According to r2SCAN meta-GGA, Sr on In's site in InAl3As4 (P-43m) (an ordered alloy) (remark: this charge state isn't settled) has a Bader charge of the Sr atom (defect charge +1) of 1.42 e.